Simulation summary

r²SCAN shifted to the HSE06 gap gives BaNiN3 (space group C2/m) a long-wavelength refractive index of 2.52, a high-frequency relative permittivity of 6.34, a RI at 589 nm of 3.21, a double refraction at long wavelengths of 1.185, a Δn at 589 nm of 1.779 and a photon energy at which the direct absorption coefficient reaches 1 μm⁻¹ of 1.88 eV. r²SCAN+rVV10 gives Ag1 Br1 Cl6 Rb2 (space group #139) a cell volume per atom of 28.9 Å³/atom. DFT-r2SCAN gives Co1 Ge3 Y2 (space group #8) a cell volume per atom of 19.1 Å³/atom. r²SCAN+rVV10 gives Ba1 Bi1 Pt1 Sb1 (space group #63) a number of electrons in occupied 5p states per Ba atom of 6.0, a Ba 5p-band center vs. EF (occupied states) of -13.93 eV, a number of electrons in occupied 5d states per Pt atom of 9.2, a Pt 5d-band center vs. EF (occupied states) of -3.35 eV, a number of electrons in occupied 6s states per Bi atom of 1.8 and a Bi 6s-band center vs. EF (occupied states) of -11.18 eV. DFT-r2SCAN gives Al8 W3 (space group #12) a number of electrons in occupied 5d states per W atom of 5.5, a W 5d-band center vs. EF (occupied states) of -2.34 eV, a number of electrons in occupied 3p states per Al atom of 2.1 and an Al 3p-band center vs. EF (occupied states) of -4.21 eV. r²SCAN+rVV10 predicts that BaSrNiRh (space group R3m) has a spontaneous magnetization of 0.056 T and a spin polarization of the density of states at the Fermi level of -23 %. r²SCAN+rVV10 predicts that C₂H₈Li₂N₁₀O₃ (space group #2) has an elastic constant C45 of -5.2 GPa, an elastic constant C46 of 0.5 GPa and an elastic constant C56 of 1.2 GPa. DFT-r2SCAN predicts that Ca3Co3N5 (space group P-1) has a net magnetic moment μ of 0.00 μB/atom. r²SCAN+rVV10 gives RaBrF (space group P4/nmm) a number of electrons in occupied 4p states per Br atom of 5.8, an occupied Br 4p band center relative to the valence band maximum of -0.63 eV, a number of electrons in occupied 2p states per F atom of 5.8 and an occupied F 2p band center relative to the valence band maximum of -2.51 eV. r²SCAN+U predicts that Sr2Cu2FeAlO7 (space group Ima2) has a number of electrons in occupied 2p states per O atom of 5.2 and an occupied O 2p band center relative to the valence band maximum of -2.46 eV. DFT-r2SCAN predicts that Al5 Co6 Hf1 (space group #65) has a shortest Co–Al bond length of 2.47 angstrom and a shortest Hf–Co bond length of 2.55 angstrom. DFT-r2SCAN gives Ba2 Co3 N2 (space group #64) a number of electrons in occupied 5p states per Ba atom of 6.0, an occupied Ba 5p band center relative to the valence band maximum of -13.63 eV, a number of electrons in occupied 3d states per Co atom of 7.7, an occupied Co 3d band center relative to the valence band maximum of -2.16 eV, a number of electrons in occupied 2p states per N atom of 4.4 and an occupied N 2p band center relative to the valence band maximum of -4.58 eV. DFT-r2SCAN gives MnRu2 (space group Cmcm) a ΔEf of -0.05 eV/atom. DFT-r2SCAN predicts that Co4 Ga2 La3 (space group #12) has a mean Bader charge on lanthanum atoms of 1.20 e, a mean Bader charge on cobalt atoms of -0.63 e and a mean Bader charge on gallium atoms of -0.55 e. DFT-r2SCAN gives Pt3 Rh1 Ti4 (space group #6) a real part of the dielectric function at 633 nm of 8.2 and an imaginary part of the dielectric function at 633 nm of 23. r²SCAN shifted to the HSE06 gap predicts that MgMo₂O₇ (magnesium dimolybdate) (space group #4) has a refractive index at 45° from [001] at a wavelength of 589 nm of 1.91, a refractive index at 589 nm in a direction 32° from the a axis of 1.95 and a refractive index nb at 589 nm of 1.96. r²SCAN+rVV10 gives La4 P1 Sb2 Se1 (space group #10) a mean Bader charge on lanthanum atoms of 1.61 e, a mean Bader charge on antimony atoms of -1.62 e, a mean Bader charge on phosphorus atoms of -1.81 e and a mean Bader charge on selenium atoms of -1.42 e. r²SCAN+rVV10 gives Na3LaSc2Se6 (space group C2/m) an average Bader volume of Na of 9.5 Å3, an average Bader volume of La of 21.2 Å3, an average Bader volume of Sc of 11.0 Å3 and an average Bader volume of Se of 37.0 Å3. DFT-r2SCAN gives Al2 Nb1 Zr1 (space group #62) a cell volume per atom of 18.4 Å³/atom. DFT-r2SCAN gives Au1 Ga2 Mg5 (space group #55) a partial DOS of Au 5d states at EF per eV and Au atom of 0.044, a partial DOS of Ga 4s states at EF per eV and Ga atom of 0.070 and a partial DOS of Ga 4p states at EF per eV and Ga atom of 0.62. DFT-r2SCAN gives HfZrNi2Pd2In2 (space group P-4m2) a position of the reflectivity dip of 720 nm and a reflectance at the local minimum of the reflection spectrum of 44 %. DFT-r2SCAN gives Ac1 Br1 C1 N2 (space group #11) a hole eff. mass (a direction) of 0.80 m₀, a hole effective mass along the b axis of 3.0 m₀ and a hole effective mass perpendicular to the ab plane of 30 m₀. DFT-r2SCAN gives Mn1 Sc3 Te2 Zr3 (space group #189) a shortest Zr–Mn bond length of 2.66 angstrom, a shortest Zr–Te bond length of 3.03 angstrom and a shortest Sc–Te bond length of 3.06 angstrom. r²SCAN + SOC gives Ti1 Y1 Zn4 (space group #216) a spin-only magnetisation of 0.27 T.